DFT results

Compound & Symmetry & Case & Method & Remark & Indium-115 quadrupole coupling constant eQV_zz/h [MHz] & N↑ − N↓ in the atom's Voronoi cell [electrons] \\
\hline
monoclinic ZnGaInO₄ & P2/m & sulfur substitutional on oxygen, Ga and Zn ordered in rows, charge +3, spin 1/2, on the O site with 3 In and 1 Zn at a mean 2.12 Å, about C1 symmetry, nucleus: In with 6 O at 2.14 to 2.23 Å, 4.22 Å from the atom with the most spin & r²SCAN on HSE06 geometries & this charge is never the stable one & 173 & 0.008 \\